Relaxed structures from a DFT study of Li on Ga's site in Ga3AlAs4 (P-43m)

They can include metastable forms and reference structures, such as a clean host or a free molecule. Learned potentials proposed many of the starting structures, and made any amorphous part.

A periodic cell (Al6As24Ga17Li, charge +2), relaxed in HSE06:
48
Lattice="-5.6712 -5.6712 5.6712 -5.6712 5.6712 5.6712 -5.6712 0 -11.3425" pbc="T T T"
As -7.084 1.454 -7.134
Ga -8.58 -2.818 -5.781
Ga -8.616 2.872 -5.759
Al -5.737 -0.04 -5.619
As -9.96 -4.239 -4.261
As -7.189 -1.432 -4.294
As -10.067 1.398 -4.334
As -11.491 -2.675 -3.008
Ga -5.7 -2.796 -2.885
Ga -8.585 0.044 -2.916
Ga -11.419 2.886 -2.908
Ga -5.714 2.851 -2.857
Ga -2.862 0.105 -2.81
As -12.848 1.385 -1.576
Li -9.91 -4.152 -1.491
As -7.14 -4.206 -1.465
As -9.959 -1.421 -1.451
As -4.318 -1.336 -1.462
As -7.176 1.456 -1.462
As -9.986 4.299 -1.47
Al -11.447 0.036 -0.092
Al -5.661 0.14 -0.044
Ga -8.557 2.907 -0.023
Ga -8.421 -2.729 0.07
As -12.794 -1.446 1.315
As -10.008 1.448 1.317
As -9.95 -4.201 1.374
As -1.486 -1.362 1.362
As -7.056 -1.28 1.425
As -4.218 1.608 1.356
As -7.152 4.322 1.42
Ga -2.908 0.084 2.746
Ga -5.709 -2.81 2.832
Ga -14.128 -0.065 2.756
Ga -8.624 0.052 2.778
Ga -5.729 2.861 2.808
As -9.991 -1.366 4.217
As -4.342 -1.339 4.236
As -7.208 1.462 4.203
As -7.179 -4.058 4.331
Al -5.771 -5.595 5.611
Al -11.426 0.024 5.618
Al -5.898 -0.009 5.62
Ga -8.587 2.91 5.615
Ga -8.398 -2.372 5.834
As -10.021 1.48 6.99
Ga -8.587 -0.036 8.248
As -9.983 -1.346 9.841

A periodic cell (Al6As24Ga17Li, charge +1, net moment 1 μB), relaxed in HSE06 with forces of up to 0.19 eV/Å left:
48
Lattice="-5.6712 -5.6712 5.6712 -5.6712 5.6712 5.6712 -5.6712 0 -11.3425" pbc="T T T"
As -7.108 1.455 -7.109
Ga -8.606 -2.758 -5.757
Ga -8.701 2.819 -5.71
Al -5.739 -0.033 -5.622
As -10.196 1.285 -4.362
As -7.198 -1.397 -4.27
As -9.999 -4.195 -4.238
Ga -5.71 -2.777 -2.876
As -11.537 -2.655 -2.945
Ga -8.628 0.066 -2.914
Ga -11.447 2.852 -2.903
Ga -2.842 0.07 -2.841
As -7.137 -4.211 -1.461
Li -9.912 -4.133 -1.483
As -4.307 -1.334 -1.458
As -12.89 1.428 -1.501
As -7.176 1.455 -1.464
As -10 4.295 -1.48
As -9.983 -1.414 -1.424
Al -11.484 0.049 -0.063
Al -5.608 0.19 -0.031
Ga -8.554 2.912 -0.037
Ga -8.406 -2.717 0.076
As -12.835 -1.466 1.324
As -10.02 1.468 1.314
As -4.103 1.721 1.29
As -9.942 -4.2 1.371
As -1.505 -1.37 1.373
As -7.031 -1.255 1.422
As -7.125 4.299 1.4
Ga -2.928 0.106 2.716
Ga -11.382 -2.808 2.816
Ga -5.665 -2.829 2.786
Ga -14.154 -0.048 2.752
Ga -8.62 0.086 2.767
Ga -5.68 2.857 2.799
As -7.146 -4.112 4.25
As -9.961 -1.362 4.2
As -4.353 -1.311 4.206
As -7.166 1.45 4.187
Al -5.792 -5.602 5.634
Al -6.105 -0.252 5.609
Al -11.39 0.021 5.616
Ga -8.572 2.879 5.601
Ga -8.127 -2.243 5.684
As -9.961 1.433 7.005
Ga -8.517 -0.094 8.336
As -10.005 -1.339 9.904

A periodic cell (Al6As24Ga17Li, charge +3, net moment 1 μB), relaxed in HSE06:
48
Lattice="-5.6712 -5.6712 5.6712 -5.6712 5.6712 5.6712 -5.6712 0 -11.3425" pbc="T T T"
As -7.09 1.476 -7.153
Ga -8.56 -2.778 -5.711
Ga -8.561 2.887 -5.73
Al -5.746 -0.029 -5.633
As -9.979 -4.207 -4.26
As -7.165 -1.407 -4.265
As -9.99 1.451 -4.286
As -11.533 -2.636 -3.038
Ga -5.699 -2.807 -2.876
Ga -8.557 0.039 -2.887
Ga -2.889 0.045 -2.873
Ga -11.396 2.924 -2.903
Ga -5.727 2.852 -2.873
As -7.134 -4.208 -1.456
Li -9.952 -4.128 -1.522
As -9.974 -1.413 -1.466
As -4.315 -1.357 -1.467
As -12.776 1.475 -1.469
As -7.161 1.458 -1.464
As -9.977 4.313 -1.459
Al -11.404 0.03 -0.053
Al -5.693 0.09 -0.063
Ga -8.558 2.884 -0.043
Ga -8.452 -2.75 0.057
As -12.786 -1.412 1.333
As -9.989 1.456 1.339
As -9.969 -4.206 1.366
As -1.482 -1.37 1.369
As -7.091 -1.297 1.401
As -4.29 1.508 1.399
As -7.161 4.297 1.382
Ga -5.723 -2.774 2.788
Ga -14.137 -0.043 2.768
Ga -8.594 0.053 2.772
Ga -2.875 0.06 2.757
Ga -5.756 2.887 2.787
As -7.116 -4.185 4.212
As -4.292 -1.376 4.206
As -9.998 -1.349 4.195
As -7.199 1.471 4.199
As -4.338 4.287 4.229
Ga -8.624 -2.816 5.539
Al -5.647 0.16 5.491
Al -11.428 0.015 5.634
Ga -8.568 2.919 5.615
Al -5.762 -5.615 5.651
As -10.011 1.492 6.983
Ga -8.779 0.258 8.626

A periodic cell (Al6As24Ga17Li, charge +4), relaxed in DD-RSH-CAM:
48
Lattice="-5.6712 -5.6712 5.6712 -5.6712 5.6712 5.6712 -5.6712 0 -11.3425" pbc="T T T"
As -7.07 1.489 -7.151
Ga -8.543 -2.772 -5.682
Ga -8.529 2.9 -5.719
Al -5.74 -0.028 -5.631
As -7.148 -1.403 -4.258
As -9.953 1.481 -4.254
As -9.987 -4.185 -4.236
As -11.541 -2.635 -3.031
Ga -5.694 -2.817 -2.875
Ga -8.545 0.021 -2.877
Ga -2.894 0.034 -2.881
Ga -5.739 2.847 -2.879
Ga -11.395 2.943 -2.893
As -7.13 -4.212 -1.454
Li -9.957 -4.135 -1.517
As -9.992 -1.434 -1.482
As -4.315 -1.361 -1.465
As -7.157 1.447 -1.457
As -12.755 1.484 -1.447
As -9.976 4.319 -1.45
Al -11.396 0.019 -0.053
Al -5.706 0.068 -0.066
Ga -8.565 2.869 -0.051
Al -0.083 0.058 0.011
Ga -8.458 -2.769 0.053
As -12.77 -1.401 1.342
As -9.989 1.445 1.334
As -9.975 -4.21 1.367
As -1.474 -1.369 1.367
As -7.108 -1.297 1.386
As -4.334 1.472 1.442
As -7.178 4.3 1.366
Ga -5.732 -2.747 2.761
Ga -14.136 -0.044 2.778
Ga -8.586 0.051 2.761
Ga -2.84 0.058 2.76
Ga -5.787 2.922 2.789
As -7.077 -4.206 4.197
As -4.265 -1.389 4.195
As -10.017 -1.324 4.193
As -7.209 1.471 4.21
As -4.345 4.283 4.257
Ga -8.834 -3.052 5.355
Al -5.45 0.331 5.353
Ga -8.568 2.929 5.628
Al -11.441 0.021 5.652
As -10.005 1.484 6.988
Ga -8.849 0.34 8.741

A periodic cell (Al6As24Ga17Li, charge +3, net moment 1 μB), relaxed in DD-RSH-CAM:
48
Lattice="-5.6712 -5.6712 5.6712 -5.6712 5.6712 5.6712 -5.6712 0 -11.3425" pbc="T T T"
As -7.087 1.48 -7.156
Ga -8.558 -2.784 -5.714
Ga -8.562 2.884 -5.732
Al -5.75 -0.024 -5.636
As -9.99 -4.198 -4.257
As -7.164 -1.405 -4.269
As -9.996 1.445 -4.288
As -11.55 -2.629 -3.046
Ga -5.701 -2.808 -2.877
Ga -8.559 0.037 -2.886
Ga -2.887 0.051 -2.87
Ga -11.394 2.925 -2.902
Ga -5.723 2.853 -2.871
As -7.139 -4.21 -1.455
Li -9.959 -4.125 -1.525
As -9.986 -1.417 -1.475
As -4.317 -1.353 -1.465
As -12.773 1.465 -1.475
As -7.159 1.456 -1.461
As -9.98 4.321 -1.458
Al -11.405 0.027 -0.059
Al -5.689 0.094 -0.062
Ga -8.559 2.887 -0.045
Ga -8.455 -2.743 0.053
As -12.781 -1.413 1.328
As -9.993 1.452 1.332
As -9.971 -4.207 1.359
As -1.48 -1.367 1.369
As -7.085 -1.291 1.4
As -4.289 1.51 1.4
As -7.159 4.301 1.382
Ga -5.718 -2.775 2.786
Ga -14.14 -0.041 2.761
Ga -8.595 0.054 2.772
Ga -2.876 0.06 2.762
Ga -5.756 2.888 2.792
As -7.11 -4.179 4.223
As -4.298 -1.373 4.215
As -9.995 -1.346 4.206
As -7.196 1.463 4.207
As -4.336 4.293 4.231
Al -5.662 0.146 5.51
Ga -8.61 -2.802 5.558
Al -11.431 0.017 5.635
Ga -8.567 2.919 5.616
Al -5.76 -5.614 5.654
As -10.006 1.48 6.981
Ga -8.749 0.227 8.598

A periodic cell (Al6As24Ga17Li, charge +2), relaxed in DD-RSH-CAM:
48
Lattice="-5.6712 -5.6712 5.6712 -5.6712 5.6712 5.6712 -5.6712 0 -11.3425" pbc="T T T"
As -7.081 1.456 -7.136
Ga -8.581 -2.823 -5.786
Ga -8.62 2.87 -5.763
Al -5.74 -0.037 -5.621
As -9.968 -4.232 -4.258
As -7.19 -1.432 -4.3
As -10.072 1.393 -4.338
As -11.505 -2.671 -3.015
Ga -5.701 -2.797 -2.886
Ga -8.587 0.043 -2.917
Ga -11.42 2.886 -2.908
Ga -5.711 2.85 -2.855
Ga -2.86 0.111 -2.806
As -12.85 1.376 -1.582
Li -9.915 -4.151 -1.494
As -7.143 -4.208 -1.464
As -9.969 -1.426 -1.459
As -4.32 -1.333 -1.461
As -7.175 1.453 -1.459
As -9.99 4.306 -1.469
Al -11.45 0.031 -0.098
Al -5.657 0.144 -0.043
Ga -8.557 2.91 -0.023
Ga -8.422 -2.722 0.068
As -12.79 -1.449 1.308
As -10.013 1.442 1.309
As -9.951 -4.202 1.367
As -1.484 -1.358 1.361
As -7.048 -1.273 1.425
As -4.215 1.611 1.352
As -7.149 4.326 1.423
Ga -2.91 0.085 2.749
Ga -5.704 -2.811 2.834
Ga -14.129 -0.064 2.75
Ga -8.626 0.051 2.779
Ga -5.726 2.862 2.814
As -9.987 -1.369 4.228
As -4.348 -1.331 4.245
As -7.203 1.455 4.21
As -7.178 -4.053 4.342
Al -5.77 -5.592 5.613
Al -11.426 0.024 5.619
Al -5.908 -0.018 5.636
Ga -8.588 2.908 5.617
Ga -8.385 -2.367 5.847
As -10.016 1.469 6.994
Ga -8.561 -0.058 8.228
As -9.98 -1.331 9.84

A periodic cell (Al6As24Ga17Li, charge +1, net moment 1 μB), relaxed in DD-RSH-CAM:
48
Lattice="-5.6712 -5.6712 5.6712 -5.6712 5.6712 5.6712 -5.6712 0 -11.3425" pbc="T T T"
As -7.099 1.479 -7.131
Ga -8.595 -2.809 -5.792
Ga -8.683 2.832 -5.731
Al -5.745 -0.027 -5.631
As -10.159 1.307 -4.366
As -7.202 -1.412 -4.297
As -10.006 -4.184 -4.248
As -11.565 -2.585 -2.987
Ga -5.706 -2.773 -2.881
Ga -8.61 0.064 -2.918
Ga -11.439 2.845 -2.905
Ga -2.845 0.094 -2.82
As -12.892 1.371 -1.565
As -7.144 -4.206 -1.465
Li -9.938 -4.114 -1.51
As -7.169 1.455 -1.459
As -10.002 4.301 -1.481
As -9.982 -1.398 -1.437
As -4.307 -1.332 -1.449
Al -11.474 0.06 -0.082
Al -5.623 0.176 -0.028
Ga -8.553 2.922 -0.031
Ga -8.416 -2.716 0.071
As -12.817 -1.455 1.309
As -10.014 1.462 1.315
As -4.143 1.69 1.309
As -9.951 -4.2 1.37
As -1.491 -1.368 1.367
As -7.03 -1.265 1.428
As -7.124 4.313 1.414
Ga -14.155 -0.044 2.738
Ga -2.909 0.106 2.721
Ga -11.379 -2.803 2.823
Ga -5.665 -2.838 2.809
Ga -8.616 0.075 2.781
Ga -5.694 2.853 2.826
As -9.967 -1.36 4.229
As -4.328 -1.318 4.201
As -7.164 1.433 4.214
As -7.169 -4.07 4.305
Al -5.789 -5.583 5.636
Al -6.025 -0.227 5.626
Al -11.402 0.037 5.623
Ga -8.579 2.87 5.619
Ga -8.213 -2.243 5.799
As -9.962 1.414 7.027
Ga -8.498 -0.22 8.241
As -10.012 -1.325 9.901

A periodic cell (Al6As24Ga17Li, net moment 2 μB), relaxed in DD-RSH-CAM:
48
Lattice="-5.6712 -5.6712 5.6712 -5.6712 5.6712 5.6712 -5.6712 0 -11.3425" pbc="T T T"
As -7.075 -1.389 -9.923
Ga -8.474 0.017 -8.463
As -9.912 -1.439 -7.088
As -7.084 1.464 -7.086
As -9.936 4.24 -7.066
Ga -8.501 -2.888 -5.673
Al -11.302 -0.008 -5.683
Al -5.702 0.022 -5.699
Ga -8.512 2.793 -5.671
Al -11.301 -5.644 -5.641
As -7.074 -1.436 -4.279
As -4.258 1.389 -4.259
As -9.936 -4.197 -4.245
As -9.943 1.413 -4.236
Ga -8.482 -0.009 -2.871
Li -11.339 -2.792 -2.834
Ga -5.68 -2.838 -2.825
Ga -14.2 -0.003 -2.809
Ga -2.832 -0.014 -2.835
Ga -11.342 2.853 -2.834
As -4.252 -1.426 -1.408
As -12.737 1.411 -1.436
As -7.081 1.414 -1.419
As -9.93 4.282 -1.423
As -9.835 -1.336 -1.321
Ga -8.489 -2.878 0.012
Al -11.375 -0.002 0.017
Al -5.669 -0.005 -0.004
Ga -8.519 2.841 -0.021
As -12.768 -1.437 1.419
As -7.08 -1.413 1.418
As -9.926 1.416 1.414
As -4.255 1.386 1.421
As -7.084 4.242 1.411
Ga -11.333 -2.845 2.82
Ga -5.677 -2.844 2.85
Ga -14.208 0.022 2.786
Ga -8.505 -0.001 2.835
Ga -5.657 2.831 2.827
As -12.755 1.386 4.249
As -7.077 -4.281 4.261
As -9.932 -1.414 4.253
As -7.08 1.41 4.261
Ga -8.52 -2.877 5.657
Al -11.344 -0.004 5.676
Ga -8.488 2.841 5.689
As -7.175 -1.343 7.001
As -9.93 1.419 7.087

A periodic cell (Al6As24Ga17Li, charge -1, net moment 1 μB), relaxed in DD-RSH-CAM with forces of up to 0.20 eV/Å left:
48
Lattice="-5.6712 -5.6712 5.6712 -5.6712 5.6712 5.6712 -5.6712 0 -11.3425" pbc="T T T"
As -7.08 -1.392 -9.929
Ga -8.473 0.001 -8.435
As -7.022 1.426 -7.109
Al -5.733 -0.016 -5.684
Ga -8.474 2.765 -5.716
Ga -8.558 -2.907 -5.644
As -7.103 -1.458 -4.262
As -9.945 1.43 -4.276
As -4.273 1.376 -4.263
As -9.975 -4.23 -4.198
As -12.696 -1.378 -4.211
Ga -8.494 0.021 -2.885
Li -11.327 -2.843 -2.804
Ga -5.693 -2.84 -2.816
Ga -2.825 0.002 -2.826
Ga -11.346 2.841 -2.84
As -15.572 -1.429 -1.428
As -4.258 -1.418 -1.411
As -9.874 -1.309 -1.36
As -12.776 1.432 -1.433
As -7.074 1.42 -1.42
As -9.933 4.269 -1.419
Ga -8.532 -2.881 -0.022
Al -16.945 0.004 0.02
Al -11.398 0.021 0.007
Al -5.66 0.009 0.008
Ga -8.515 2.844 -0.018
As -12.761 -1.454 1.401
As -7.111 -1.413 1.398
As -9.936 1.423 1.412
As -4.218 1.396 1.419
As -7.081 4.257 1.405
Ga -11.316 -2.828 2.825
Ga -5.695 -2.833 2.849
Ga -14.209 -0.011 2.762
Ga -8.509 0.013 2.838
Ga -5.637 2.843 2.809
As -12.776 1.375 4.236
As -7.074 1.444 4.229
As -7.079 -4.27 4.285
As -9.908 -1.422 4.266
As -4.276 -1.43 4.272
Ga -8.44 -2.8 5.731
Al -11.338 0.004 5.663
Al -5.699 0.005 5.668
Ga -8.495 2.84 5.684
As -9.951 1.434 7.088
Ga -8.501 -0.002 8.472

A periodic cell (Al6As24Ga17Li, charge -2), relaxed in DD-RSH-CAM:
48
Lattice="-5.6712 -5.6712 5.6712 -5.6712 5.6712 5.6712 -5.6712 0 -11.3425" pbc="T T T"
As -7.076 -1.395 -9.925
Ga -8.484 -0.001 -8.434
As -9.936 -1.431 -7.055
As -7.04 1.42 -7.113
Al -5.737 -0.004 -5.676
Ga -8.479 2.759 -5.701
Ga -8.531 -2.911 -5.643
As -4.254 1.402 -4.284
As -9.971 -4.247 -4.228
As -12.722 -1.426 -4.245
As -7.107 -1.436 -4.238
As -9.933 1.403 -4.25
Li -11.34 -2.82 -2.835
Ga -5.696 -2.832 -2.809
Ga -8.531 -0.021 -2.786
Ga -2.833 0.016 -2.836
Ga -11.341 2.827 -2.835
As -7.121 -4.266 -1.412
As -15.57 -1.433 -1.432
As -9.956 -1.423 -1.426
As -4.252 -1.408 -1.405
As -12.746 1.403 -1.42
As -7.066 1.429 -1.419
As -9.935 4.277 -1.416
Ga -8.533 -2.776 -0.021
Al -16.944 -0.004 0.008
Al -11.296 -0.01 -0.015
Al -5.661 0.018 0.012
Ga -8.517 2.843 -0.015
As -12.746 -1.431 1.384
As -7.072 -1.409 1.427
As -9.938 1.441 1.434
As -4.218 1.406 1.413
As -7.085 4.262 1.405
Ga -11.333 -2.832 2.806
Ga -14.199 0 2.761
Ga -8.506 0.015 2.837
Ga -5.642 2.842 2.811
Ga -5.677 -2.833 2.865
As -9.939 -1.409 4.246
As -7.071 1.441 4.236
As -7.083 -4.269 4.284
Ga -8.476 -2.777 5.691
Al -11.35 0.019 5.661
Al -5.714 -0.009 5.687
Ga -8.492 2.842 5.684
As -9.941 1.429 7.092
Ga -8.475 -0.022 8.455

A periodic cell (Al6As24Ga17Li, atomic moments summing to 1.1 μB), relaxed in r2SCAN:
48
Lattice="-5.6712 -5.6712 5.6712 -5.6712 5.6712 5.6712 -5.6712 0 -11.3425" pbc="T T T"
As -7.08 -1.407 -9.916
Ga -8.469 0.012 -8.457
As -9.903 -1.439 -7.078
As -7.076 1.467 -7.103
As -9.932 4.236 -7.072
Ga -8.5 -2.895 -5.664
Al -11.307 -0.002 -5.692
Al -5.709 0.017 -5.707
Ga -8.509 2.778 -5.682
Al -11.3 -5.653 -5.634
As -7.077 -1.437 -4.272
As -4.256 1.39 -4.261
As -9.935 -4.201 -4.237
As -9.934 1.405 -4.238
Ga -8.467 0.001 -2.87
Li -11.336 -2.761 -2.838
Ga -5.679 -2.83 -2.817
Ga -2.834 -0.015 -2.835
Ga -11.34 2.837 -2.836
As -4.244 -1.429 -1.404
As -12.743 1.404 -1.435
As -7.068 1.425 -1.424
As -9.928 4.265 -1.427
As -9.784 -1.313 -1.287
Ga -8.472 -2.883 0.028
Al -11.37 -0.001 0.024
Al -5.666 -0.007 0.004
Ga -8.519 2.833 -0.022
As -12.778 -1.439 1.409
As -7.072 -1.421 1.436
As -9.924 1.423 1.43
As -4.248 1.39 1.43
As -7.095 4.241 1.409
Ga -11.335 -2.837 2.802
Ga -14.212 0.014 2.784
Ga -8.505 -0.007 2.836
Ga -5.659 2.84 2.818
Ga -5.673 -2.836 2.868
As -9.94 -1.421 4.238
As -12.761 1.391 4.242
As -7.085 1.421 4.245
As -7.08 -4.281 4.262
Ga -8.538 -2.884 5.64
Al -11.347 -0.007 5.67
Ga -8.491 2.832 5.693
As -7.226 -1.317 6.96
As -9.944 1.426 7.095
Ga -8.542 0.003 8.536
